Computed values

Calculations on TlAsS2(001) [P21/c]/niobium iron antimonide (100) [F-43m] with r2SCAN+rVV10 yield a work of separation of 2.32 J/m², a shortest distance across of 2.21 Å and an interface dipole of 0.582 eV.